Computed values

r²SCAN gives V4Rh3Pt2 [C2/m] a log-log slope of magnetic moment versus volume of 4.14 and a bulk modulus (K) of 224 GPa.

r²SCAN gives Ti4NbS8 [R-3m] a log-log slope of magnetic moment versus volume of 4.14 and a bulk modulus (K) of 85.2 GPa.